Calculated properties

Task: estimate the MACE-MPA-0 (machine-learned potential) result for Ba₃IrO₆ (#12) (under biaxial strain of +2.4% in the (010) plane, other dimensions fixed).
Answer: strain energy 9.910 meV atom⁻¹ and half-trace of the in-plane stress tensor (compression negative) 3.532 GPa

Task: estimate the PET-OMat-S (machine-learned potential) result for Nb₂Ti₃V₄ (#164) (under biaxial strain of +2% in the (0001) plane, other dimensions fixed).
Answer: strain energy 11.57 meV atom⁻¹ and half-trace of the in-plane stress tensor (compression negative) 5.693 GPa

Task: estimate the PET-OMat-S (machine-learned potential) result for Ta₇W (#12) (applied [010]–[001] shear of +6.75%).
Answer: strain energy 11.99 meV atom⁻¹ and σ_shear 3.410 GPa

Task: estimate the PET-OMat-S (machine-learned potential) result for tetragonal YSi₂ (+3.6% isotropic strain within the (001) plane).
Answer: strain energy 4.896 meV atom⁻¹ and half-trace of the in-plane stress tensor (compression negative) 0.497 GPa

Q: What does PET-OMat-S (machine-learned potential) give for SnCd₃SeTe₃ (#38) (applied [100]–[010] shear of +3%)?
A: The strain energy is 0.957 meV atom⁻¹ and the σ_shear is 0.297 GPa.

Q: What does DFT (PBEsol) give for TaV₂MoO₆ (#146) (under biaxial strain of +1.6% in the (0001) plane, other dimensions fixed) (remark: doubtful)?
A: The strain energy is 7.694 meV atom⁻¹ and the half-trace of the in-plane stress tensor (compression negative) is 7.353 GPa.

Q: What does DFT-LDA give for GaS (R-3m) (-1.2% uniaxial strain along [11-20])?
A: The strain energy is 1.057 meV atom⁻¹, the uniaxial stress (+ tensile, − compressive) is -1.297 GPa and the mh* (harmonic average over directions) is 0.363 m0.

Q: What does DFT (PBEsol) give for In4Ga2AlAs7 (C2) (+0.8% biaxial strain in the (001) plane)?
A: The strain energy is 0.965 meV atom⁻¹ and the half-trace of the in-plane stress tensor (compression negative) is 0.830 GPa.

Task: estimate the HSE06+D3(BJ) result for W₂VSnS₈ (#44) (-2.25% isotropic strain within the (010) plane).
Answer: strain energy 13.46 meV atom⁻¹ and half-trace of the in-plane stress tensor (compression negative) -5.451 GPa

Q: What does PET-OMat-S (machine-learned potential) give for W₂MoCo₃ (#25) (-2.4% isotropic strain within the (010) plane)?
A: The strain energy is 10.93 meV atom⁻¹ and the half-trace of the in-plane stress tensor (compression negative) is -5.468 GPa.

Task: estimate the r2SCAN meta-GGA result for Ca₂MoSeO₈ (#82) (applied [110]–[001] shear of +5.4%).
Answer: strain energy 4.641 meV atom⁻¹ and σ_shear 2.133 GPa

Q: What does r2SCAN meta-GGA give for Cs2UO4 (I4/mmm) (+2.25% biaxial strain in the (001) plane, other dimensions held)?
A: The strain energy is 10.13 meV atom⁻¹ and the half-trace of the in-plane stress tensor (compression negative) is 3.250 GPa.

Task: estimate the r2SCAN meta-GGA result for AlB2-type CrB₂ (-1.5% isotropic strain within the (0001) plane) (remark: doubtful).
Answer: strain energy 8.140 meV atom⁻¹ and half-trace of the in-plane stress tensor (compression negative) -10.92 GPa

Task: estimate the MACE-MPA-0+D3(BJ) (machine-learned potential) result for ordered Al₀.₂₅Ga₀.₇₅Te₀.₇₅Se₀.₂₅ (#8) (+1% isotropic strain within the (001) plane).
Answer: strain energy 1.524 meV atom⁻¹ and half-trace of the in-plane stress tensor (compression negative) 0.867 GPa

Task: estimate the PET-OMat-S (machine-learned potential) result for MgZn₅Se₂Te₄ (#156) (ε = +2.25% along [11̄00], all other strain components zero).
Answer: strain energy 3.124 meV atom⁻¹ and uniaxial stress (+ tensile, − compressive) 1.524 GPa

Q: What does DFT (PBEsol) give for Zn₂SiO₄-V (#74) (under biaxial strain of -3.6% in the (100) plane, other dimensions fixed)?
A: The strain energy is 37.68 meV atom⁻¹ and the half-trace of the in-plane stress tensor (compression negative) is -17.92 GPa.

Q: What does r2SCAN meta-GGA give for Pd5Ag (C2/m) (-2% biaxial strain in the (001) plane) (remark: doubtful)?
A: The strain energy is 11.17 meV atom⁻¹.

Task: estimate the r2SCAN meta-GGA result for cubic TiS₂ (#227) (+1% isotropic strain within the (110) plane).
Answer: strain energy 1.071 meV atom⁻¹ and half-trace of the in-plane stress tensor (compression negative) 1.142 GPa

Task: estimate the PET-OMAD-S (machine-learned potential) result for Nb₅Se₄ (#87) (uniaxially strained by -0.75% along [100]).
Answer: strain energy 0.336 meV atom⁻¹ and uniaxial stress (+ tensile, − compressive) -0.775 GPa

Q: What does r2SCAN meta-GGA give for YNiIn (#189) (+2% isotropic strain within the (101̄0) plane) (remark: doubtful)?
A: The strain energy is 5.935 meV atom⁻¹.

Q: What does EAM (force field) give for Ni12AlAgCu2 (P-1) (+3% biaxial strain in the (010) plane)?
A: The strain energy is 10.09 meV atom⁻¹ and the half-trace of the in-plane stress tensor (compression negative) is 4.003 GPa.

Task: estimate the SOGGA result for MgCdHg2Se4 (P3m1) (-3% biaxial strain in the (0001) plane).
Answer: strain energy 12.79 meV atom⁻¹ and half-trace of the in-plane stress tensor (compression negative) -2.421 GPa

Task: estimate the DFT (PBEsol) result for LaTaN₂O (#69) (+0.5% isotropic strain within the (100) plane).
Answer: strain energy 0.899 meV atom⁻¹ and half-trace of the in-plane stress tensor (compression negative) 2.540 GPa

Q: What does EAM (force field) give for Ta7Mo (R-3m) (+2.4% uniaxial strain along [1-100])?
A: The strain energy is 6.308 meV atom⁻¹ and the uniaxial stress (+ tensile, − compressive) is 4.740 GPa.